Simulation summary

gaseous Ru(CO)(PMe3), name: carbonyl(trimethylphosphine)ruthenium by ωB97M-V//ωB97X-D3(BJ) -> P 3p share of the extra electron's orbital in the relaxed anion 12 %, C 2p share of the extra electron's orbital in the relaxed anion 10 %, C 2s share of the extra electron's orbital in the relaxed anion 7 %, share of the extra electron's orbital in the relaxed anion that lies outside the free atoms' occupied shells 14 %